F occupying the oxygen site in a-InGaZnO₄, charge +1, as a fluoride ion, with F bonded to Ga at 1.92 Å, Zn at 2.13 Å, In at 2.49 Å by r²SCAN (remark: a learned potential made the glass) -> harmonic frequency of the defect's highest localized mode with the host clamped 384 cm^-1, Bader charge q_Bader of that F -0.81 e